Computed values

According to DFT (PBE), a sheet of Janus PtSSe in P3m1 (3 layers) (remark: doubtful) has an electronic density of states near the Fermi level (within about 0.2 eV) of 0.130 states/eV per atom.